Formula  Symmetry  Case  Method  Defect formation energy E^f for a mid-gap Fermi level [eV]
InSbSe  Pm  F on Se's site, site 1b at 0.08 0.5 0.81, in the growth that favours it most  r2SCAN+rVV10 with HSE06 band edges  1.28